{"compound": "SrCa₂Zn₂Ga₂", "space_group": "R3̄m", "method": "r²SCAN", "mean Bader charge on strontium atoms [e]": 1.38, "mean Bader charge on calcium atoms [e]": 1.27, "mean Bader charge on zinc atoms [e]": -0.63, "mean Bader charge on gallium atoms [e]": -1.33}
{"compound": "Cu₂Ag₂Au₃", "space_group": "Cmmm", "method": "r²SCAN", "mean Bader charge on copper atoms [e]": 0.36, "mean Bader charge on silver atoms [e]": 0.10, "mean Bader charge on gold atoms [e]": -0.31}
{"compound": "ZnFe₅O₈", "space_group": "I4̄m2", "method": "r²SCAN+U", "mean Bader charge on zinc atoms [e]": 1.34, "mean Bader charge on iron atoms [e]": 1.82, "mean Bader charge on oxygen atoms [e]": -1.31}
{"compound": "Pb₂Cu(PO₄)₂", "space_group": "C2/m", "method": "r²SCAN+U", "mean Bader charge on lead atoms [e]": 1.54, "mean Bader charge on copper atoms [e]": 1.28, "mean Bader charge on phosphorus atoms [e]": 3.85, "mean Bader charge on oxygen atoms [e]": -1.51}
{"compound": "Fr2IBr", "space_group": "R-3m", "method": "r²SCAN+rVV10", "mean Bader charge on francium atoms [e]": 0.83, "mean Bader charge on iodine atoms [e]": -0.82, "mean Bader charge on bromine atoms [e]": -0.85}
{"compound": "Sr₃Zn₂Ga₃", "space_group": "Cmcm", "method": "r²SCAN", "mean Bader charge on strontium atoms [e]": 1.30, "mean Bader charge on zinc atoms [e]": -0.52, "mean Bader charge on gallium atoms [e]": -0.95}
{"compound": "C9H6INO", "space_group": "P21/c", "method": "r²SCAN+rVV10", "mean Bader charge on carbon atoms [e]": 0.06, "mean Bader charge on hydrogen atoms [e]": 0.08, "mean Bader charge on oxygen atoms [e]": -0.62, "mean Bader charge on nitrogen atoms [e]": -0.66, "mean Bader charge on iodine atoms [e]": 0.24}
{"compound": "Y₃Pt₂Au", "space_group": "Cmmm", "method": "r²SCAN", "mean Bader charge on yttrium atoms [e]": 1.75, "mean Bader charge on platinum atoms [e]": -1.85, "mean Bader charge on gold atoms [e]": -1.55}